Calculated properties

r2SCAN+rVV10 with dielectric-dependent hybrid r2SCAN band edges run on MgGeAs2(001) on an InP(100) substrate (remark: not checked against measurements) finished: ΔE_v (MgGeAs2 relative to InP) = 0.17 eV, ΔE_c (MgGeAs2 relative to InP) = 0.31 eV
DD-RSH-CAM run on aluminum nitride (P4_2/mnm), Ti substitutional on Al finished: (0/−) acceptor level below the conduction band = 0.36 eV